Simulation summary

Compound, Space group, Functional, Magnetic moment [μB/atom]
Sr3YIr8, R3m, r2SCAN, 0.13
Y7RuI12, R-3, r²SCAN+rVV10, 0.05
Ba8InGa2, "C2/m, no. 12", r2SCAN, 0.09
manganic fluoride, "P21/c, no. 14", r²SCAN+U, 1.00
RbLaPuBr6, P-31c, r²SCAN+U, 0.67
Co2Ni3Ir, "C2/m, no. 12", r2SCAN, 1.13
Ba2ScAu3Sb4, "P-4m2, no. 115", r²SCAN+rVV10, 0.00
Rb3Cu2PdCl9, P-3m1, r2SCAN, 0.00